[r2SCAN+D3(BJ)] Zr3S5Te (space group P31m), sheet, 3 layers (remark: doubtful): conduction band minimum below the vacuum level = 5.16 eV
[r2SCAN+rVV10] MoS₂Se₂W (space group Pmc2₁), two-dimensional crystal, 1 monolayer: conduction band minimum below the vacuum level = 3.98 eV
[DFT (r2SCAN)] AsGa₃NSb (space group Imm2), (100) face, 11.2 Å thick: conduction band minimum below the vacuum level = 4.57 eV
[DFT (r2SCAN)] MgSe₄TeZn₄ (space group Imm2), (010) face, 6.1 Å thick: conduction band minimum below the vacuum level = 3.50 eV
[hybrid DFT (HSE06)] Sr2AuSb (space group Fm-3m), (110) surface, 13.7 Å film: conduction band minimum below the vacuum level = 2.77 eV
[HISS] Pb₅S₃Te₂ (space group R3̄m), (010) face, 8.7 Å thick: conduction band minimum below the vacuum level = 3.30 eV
[DFT-PBEsol] Sc6AlN7 (space group C2/m), (001) surface, 13.8 Å film: conduction band minimum below the vacuum level = 3.22 eV
[DFT (r2SCAN)] In₅NP₂Sb₂ (space group R3m), (112̄0) face, 8.4 Å thick: conduction band minimum below the vacuum level = 4.38 eV
[DFT-PBEsol] BeCs₄P₂ (space group R3̄m), (112̄0) face, 14.9 Å thick: conduction band minimum below the vacuum level = 1.63 eV
[DFT (r2SCAN)] F₈Ga₂Ti (space group C2/m), (010) face, 6.9 Å thick: conduction band minimum below the vacuum level = 4.48 eV
[rVV10] AgInP2Se6 (space group P-31c), sheet, 4 layers: conduction band minimum below the vacuum level = 5.15 eV
[HISS] Cd₂Mg₂STe₃ (space group Cm), (010) face, 11.1 Å thick: conduction band minimum below the vacuum level = 3.39 eV